First-principles data

Task: estimate the transition-state theory on rev-vdW-DF2//r²SCAN+rVV10 result for bis(ethylcyclopentadienyl)ruthenium adsorbed on a full inhibitor layer of 1,2,4-triazole (bound by triazole + OH* → C2H2N3* + H2O; 3.4 per nm²), less one molecule per cell, on amorphous SiO2 with 4.1×10¹⁴ OH/cm² (1.45 nm² cell) (remark: not checked against measurements; one patch of a glass that a learned potential made; the slab has a lower form; with estimated vibrations).
Answer: Arrhenius activation energy of molecular desorption at 250 °C 0.74 eV, base-10 logarithm of the rate constant for desorption of the intact molecule in s⁻¹ at 150 °C 9.4, base-10 logarithm of the rate constant for desorption of the intact molecule in s⁻¹ at 250 °C 11.1 and base-10 logarithm of the rate constant for desorption of the intact molecule in s⁻¹ at 350 °C 12.2

Task: estimate the transition-state theory on optB88-vdW//r²SCAN+rVV10 result for methoxo(methyl)bis(methylcyclopentadienyl)hafnium adsorbed on a full inhibitor layer of aniline (bound by aniline → C6H6N* + ½ H2; 2.0 per nm²) on bare W(110) (1.48 nm² cell) (remark: not checked against measurements; with estimated vibrations).
Answer: Arrhenius activation energy of molecular desorption at 250 °C 1.08 eV, base-10 logarithm of the rate constant for desorption of the intact molecule in s⁻¹ at 150 °C 5.9, base-10 logarithm of the rate constant for desorption of the intact molecule in s⁻¹ at 250 °C 8.4 and base-10 logarithm of the rate constant for desorption of the intact molecule in s⁻¹ at 350 °C 10.0